First-principles data

Task: estimate the rev-vdW-DF2 result for the reaction MeCpH* → (MeCp)* + H* on Rh(111) (MeCpH: 1-methylcyclopentadiene) (remark: this method missed its lab check).
Answer: activation barrier from the adsorbed reactant 0.32 eV and energy of the transition state relative to the gas-phase reactant -2.06 eV

Q: What does PBEsol (partly with r²SCAN force constants) + T-matrix and Boltzmann transport give for a gadolinium dopant on a carbon site in 3C-silicon carbide (1E20 defects/cm3 of charge +3, Gd relaxes away from the ideal site, phonon scattering by carriers not included) (remark: the same calculation in r2SCAN missed its lab check on dopants that give free carriers; may not be converged in the phonon mesh; from a small supercell, whose images affect the defect strongly)?
A: The lattice thermal conductivity at 300 K (with only the defect's mass change) is 163 W/(m K).

Task: estimate the r²SCAN-D4//PBE0-D3(BJ) result for gaseous Fe(thd)3 (thd: 2,2,6,6-tetramethyl-3,5-heptanedionato) (remark: a ground state's spin is unsure).
Answer: energy of the doublet relative to the sextet 12.7 kJ/mol and energy of the quartet relative to the sextet 56.7 kJ/mol

Task: estimate the HSE06 ΔSCF on r²SCAN geometries result for an O atom (neighbours Ga at 1.83 Å (which has 4 O), Ga at 1.98 Å (4 O), In at 2.08 Å (6 O); 3.77 Å from the defect) at interstitial H (charge -1; as H on metal; nearest metals Ga at 1.8 Å, In at 1.9 Å, In at 2.7 Å, Ga at 2.9 Å and Ga at 3.4 Å) in a-InGaO (In:Ga = 1:2) (remark: not checked against measurements; a learned potential made the glass; usually not the lowest form at this charge; without the cell's charged background, about 0.2 eV higher per unit of positive charge).
Answer: core-level O 1s binding-energy shift (relative to its element's mean in the defect-free film) -0.29 eV

Task: estimate the LDA on PBEsol geometries result for randomly distributed H interstitials in cubic Al (aluminum) in Fm3̄m, no. 225 (defect-to-lattice-site ratio 2.9:100).
Answer: density of states at the Fermi level 0.40 states/(eV atom)

Task: estimate the HISS result for V_O with added F near the a-SiO₂/a-InGaZnO₄ interface (model 2) (1.3 Å deep in a-InGaZnO₄, measured from interface 2) (remark: one site in one model; shallow levels aren't counted).
Answer: stable charge across the gap of amorphous InGaZnO4 1 e

Task: estimate the HSE06 on r²SCAN geometries result for a Ga atom (bonded to 5 O; 3.24 Å from the defect) at an O vacancy (charge +2; the missing O was bonded to 3 In and 1 Zn; nearest metals Zn at 2.1 Å, In at 2.4 Å, In at 2.7 Å, In at 2.8 Å and Ga at 3.2 Å) in amorphous In-Ga-Zn oxide (In:Ga:Zn = 4:1:1) (remark: such values missed their lab check; a learned potential made the glass; includes a lasting rearrangement of the glass; the sign means little, as η is near 1).
Answer: quadrupole coupling C_Q of ⁷¹Ga -15.4 MHz

Task: estimate the HSE06 ΔSCF on r²SCAN+rVV10 geometries result for an O atom (bonded to C, and to Al of the surface; one of 2 alike) of intact adsorbed CO2 on AlN(101̄0) (clean surface) (1.08 nm⁻² coverage) (remark: its lab check passed, but had no case like this).
Answer: core-level O 1s binding energy (from the vacuum level of the adsorbate-free surface, calibrated to one measured line) 537.09 eV

Q: What does scalar-relativistic LDA give for an isolated system of one neutral helium atom and one neutral calcium atom (lowest electronic state found, relative to the separated-atom limit) (remark: not checked against measurements)?
A: The interaction energy (3.25 Å apart) is 0.045 eV, the interaction energy (3.5 Å apart) is 0.019 eV and the interaction energy (3.75 Å apart) is 0.005 eV.

Q: What does PBEsol ΔSCF on r²SCAN+rVV10 geometries give for a surface O atom (bonded to Si, and to Ga of the adsorbate; accepting an H bond from O; 0.3 Å below the adsorbate-free surface's top heavy atom) beside the adsorbed product of the step O-GaMe2* + O3 → O-GaMe(CH2-OOOH)* (earlier: GaMe3 binds at O-H and loses Me as CH4) on α-cristobalite SiO₂(101) surface with 4.9 single silanol groups per nm² (0.61 nm⁻² coverage) (remark: its lab check passed, but had no case like this; the product may have lower forms)?
A: The core-level O 1s binding energy (from the vacuum level of the adsorbate-free surface, calibrated to one measured line) is 536.91 eV and the core-level O 1s binding-energy shift (relative to the substrate's own line) is -1.03 eV.

Task: estimate the r²SCAN+rVV10 result for ZrO₂:Sr (Pca2₁, 3.12% cation-site substitution, 1.56% of O sites vacant for charge balance) ((001) film, in-plane biaxial strain +2%, a single quasi-random Zr₃₁SrO₆₃ configuration, best (lowest) unconstrained path found for reversing P in 32 f.u.) (remark: not checked against measurements; the path passes a structure below both polar states; its saddle is one of uniform reversal).
Answer: switching barrier 19.6 meV per formula unit

Q: What does HSE06 give for the boron interstitial in rutile titanium dioxide in P4₂/mnm, no. 136 (atoms exchanged with reservoirs of the pure elements) (remark: a lower state may be missing; not checked against measurements)?
A: The formation energy with Fermi level in mid gap is -5.25 eV, the most stable charge with Fermi level in mid gap is 3 e, the formation energy with Fermi level at valence band top (charge +3) is -10.36 eV and the formation energy with Fermi level at valence band top (charge +2) is -7.18 eV.

Q: What does rev-vdW-DF2//r²SCAN+rVV10 give for the reaction N-H* + MoO2Cl2 → N-MoO2Cl* + HCl at a full inhibitor layer of hexafluoroacetylacetone (enol) (bound by Hhfac + NH2* → C5HO2F6* + NH3; 1.7 per nm²), less one molecule per cell, on amorphous Si₃N₄ with 4.3×10¹⁴ cm⁻² NH₂ and 4.3×10¹⁴ cm⁻² NH (1.16 nm² periodic slab model) (remark: not checked against measurements; from a constrained structure, not a true saddle; its edge-sharing tetrahedra may be unusually reactive; one patch of a glass that a learned potential made; the slab has a lower form)?
A: The transition-state energy (relative to the separated reactants) is 0.06 eV and the activation barrier (from the adsorbed state) is 1.04 eV.

Q: What does r²SCAN+rVV10 give for In_6 on clean tetragonal W₂N(001) (β-Mo₂N structure) (no reaction with the surface) (remark: this method missed its lab check; a larger cell may hold a lower, longer shape; the program warned about an electronic state; the slab's magnetism may be an artefact; the surface is metastable, as it has a lower form)?
A: The energy of the heaped or upright form less the flat-lying form is 0.47 eV.

Q: What does r2SCAN give for Co at the (10-13)[1-210] symmetric tilt grain boundary in hcp Ru (substituting on the most compressed Ru site, one solute atom per 0.67 nm²) (remark: this method missed its lab check)?
A: The segregation energy from a substitutional site in bulk Ru (negative if bound) is -0.32 eV.

Q: What does r2SCAN give for a substitutional fluorine impurity (F_O) in amorphous In-Ga-Zn-O of composition In:Ga:Zn = 10:1:1 (charge state +1, fluoride ion, bond lengths F–Zn 2.07 Å, F–In 2.24 and 2.28 Å) (remark: a learned potential made the glass)?
A: The highest harmonic wavenumber of the defect's atoms, with the host held is 362 cm-1 and the Bader charge of that F is -0.80 e.

Task: estimate the r2SCAN result for an In atom (bonded to 6 O at 2.10 to 2.28 Å) in low-density amorphous structure of InGaZnO₄ at 5.53 grams per cubic centimetre (melt-quench model no. 3, without defects) (remark: such values missed their lab check, which had only other elements; a learned potential made the glass).
Answer: quadrupole coupling C_Q of ¹¹⁵In 73 MHz and field-gradient asymmetry η 0.60

Task: estimate the HSE06 result for wz-AlN:Mg,Ti with 4.17% Mg and 4.17% Ti as percentages of all cation sites (σ = 0, single SQS configuration, Al₄₄Mg₂Ti₂N₄₈) (remark: the same calculation in r2SCAN+rVV10 missed its lab check).
Answer: optical permittivity perpendicular to c 4.27 and optical permittivity along c 4.48

Q: What does LAK + Boltzmann transport with a constant mean free path give for tetragonal LiAg in I4₁/amd, no. 141 (r2SCAN-relaxed structure) (remark: the same calculation in r2SCAN missed its lab check; the lattice has imaginary phonons at 295 K in one or more functionals; the mean Hall coefficient's sign depends on the scattering that is assumed)?
A: The apparent carrier density from the size of the mean Hall coefficient at 295 K is 5.41 ×10²² cm⁻³ and the Hall mobility at 295 K per nm of mean free path is 1.10 cm²/(V s).

Q: What does r²SCAN ΔSCF on r²SCAN+rVV10 geometries give for a surface Hf atom (bonded to 5 O, and to O of the adsorbate; 2.4 Å below the adsorbate-free surface's top heavy atom) beside intact adsorbed CF3COOH on OH-terminated amorphous HfO₂ (6.7 OH nm⁻²) (0.84 nm⁻² coverage) (remark: its lab check passed, but had no case like this; one small patch, and a learned potential made the glass; at best metastable, as a reacted form is lower; a bond of the surface opens; less sure for a transition metal in a compound)?
A: The core-level Hf 4f7/2 binding-energy shift (relative to the substrate's own line) is 0.29 eV, the initial-state part of the Hf 4f7/2 shift (relative to the substrate's own line) is 0.08 eV and the final-state (screening) part of the Hf 4f7/2 shift (relative to the substrate's own line) is 0.21 eV.

Task: estimate the scalar-relativistic r²SCAN result for an isolated system of one neutral lithium atom and one neutral manganese atom (lowest state identified, atoms colliding head-on, vs. initial relative kinetic energy) (remark: not checked against measurements).
Answer: distance of closest approach (at 1000 eV) 0.2584 Å and distance of closest approach (at 3000 eV) 0.1468 Å

Task: estimate the PBEsol on HSE06 geometries result for the complex formed by the hydrogen interstitial and a substitutional silver impurity in diamond cubic silicon (charge +1, spin 1/2, about C1 symmetry, nucleus: Ag with 1 H at 1.77 Å and 4 Si at 2.40 to 2.77 Å, part of the defect, 2.52 Å from the atom with the most spin) (remark: transition-metal guests' couplings missed their lab check).
Answer: isotropic ¹⁰⁷Ag hyperfine coupling a 4.01 MHz and axial ¹⁰⁷Ag hyperfine coupling b (A∥ = a + 2b) -12.7 MHz

Task: estimate the r2SCAN result for solute Cu atoms in hexagonal MoP (molybdenum phosphide) in P6̄m2, no. 187 (chemical-potential range limited by precipitation of the pure elements or by vacancies forming spontaneously, without other compounds as competing phases) (remark: not checked against measurements).
Answer: equilibrium activation energy of diffusion as an interstitial, from its most stable site (Mo-rich) 4.02 eV and equilibrium activation energy of diffusion as an interstitial, from its most stable site (P-rich) 4.29 eV

Q: What does ωB97M-V//ωB97X-D3(BJ) give for the gas-phase dissociative ionization e⁻ + TiCl3(OPh) → TiCl3⁺ + OPh + 2 e⁻ (remark: not checked against measurements)?
A: The thermochemical threshold energy at 0 K is 12.21 eV.